Calculated properties

Within vdW-DF3-opt1, ilmenite-type NbLiO3 (No. 148) is found to have an energy relative to the P4mm structure of -67.06 meV/atom.